Q: What does DFT (PBEsol) give for the Σ3 (111) symmetric tilt grain boundary about the [1-10] axis in CsCl-type RuAl, with Ni substituting for Ru (boundary loaded with 1.62 solute atoms per nm²) (remark: not checked against measurements; the solute's site lies off the boundary plane)?
A: The segregation energy from the same sort of site in bulk RuAl (negative if bound) (most stable site) is 0.09 eV.